Computed values

Task: estimate the rev-vdW-DF2 result for solid C12H28GeN2S2Se (SMILES CN(C)CC(C)(C)[S][Ge]1([Se-])[S]C(C)(C)C[N+]1(C)C) (molecular crystal, space group P21/c, 4 formula units per primitive cell).
Answer: mean distance between bonded germanium and selenium atoms 2.287 Å, mean distance between bonded germanium and sulfur atoms 2.277 Å, mean distance between bonded germanium and nitrogen atoms 2.231 Å, min. intermol. Se-H dist. 2.76 Å, shortest intermolecular hydrogen–hydrogen contact distance 2.21 Å and min. intermol. C-H dist. 2.82 Å